ωB97M-V/SMD//B3LYP-D4 gives the aqueous cleavage of the Si-O bond of Si(CH=CH2)(OH)2-OSiH3 (a cluster model of a low-k film or a silane's monolayer) by H3PO4 (3 additional explicit water molecules, 1 M etchant, associative mechanism) (remark: this method missed its lab check) a gas-phase electronic part of the Gibbs energy barrier at 25 °C of -67.2 kJ/mol, a continuum solvation part of the Gibbs energy barrier at 25 °C of 79.6 kJ/mol, a zero-point part of the Gibbs energy barrier at 25 °C of 7.6 kJ/mol, a thermal enthalpy part of the Gibbs energy barrier at 25 °C of -7.4 kJ/mol and an entropic (-TΔS) part of the Gibbs energy barrier at 25 °C of 72.4 kJ/mol.
ωB97M-V/SMD//B3LYP-D4 predicts that the aqueous cleavage of the Si-O bond of Si(CH3)3-OSi(OH)3 (a cluster model of a silylated oxide or low-k film) by H2O2 (keeping its O-O bond) (3 additional explicit water molecules, 1 M etchant, associative mechanism) (remark: this method missed its lab check) has a gas-phase electronic part of the Gibbs energy barrier at 25 °C of 54.9 kJ/mol, a continuum solvation part of the Gibbs energy barrier at 25 °C of 14.3 kJ/mol, a zero-point part of the Gibbs energy barrier at 25 °C of 7.5 kJ/mol, a thermal enthalpy part of the Gibbs energy barrier at 25 °C of -4.0 kJ/mol and an entropic (-TΔS) part of the Gibbs energy barrier at 25 °C of 64.0 kJ/mol.